Formula  Symmetry  System  Functional  Substitutional energy [eV]
HfRh6Ge3P  P-6m2  Ga substituting for Ge, 1 in 9  PET-MAD-S 1.6 (machine-learned potential)  0.06